Simulation summary

alumina (R-3c), corundum structure, equibiaxial tensile strain in the (10-10) plane, out-of-plane stress relaxed by r2SCAN (remark: not checked against measurements; approximate; only a few wavevectors were tested) -> elastic-instability-limited theoretical strength (true stress) 31.9 GPa, equibiaxial engineering strain at the onset of instability 8.0 %
aluminum (Fm-3m), relaxed (111)[11-2] shear, constant hydrostatic P = 8 GPa, stress and strain measured from the pressurized state by r2SCAN (remark: not checked against measurements; approximate; only a few wavevectors were tested) -> soft-phonon-limited theoretical strength (true stress) 5.09 GPa, engineering shear strain at the onset of instability 15.7 %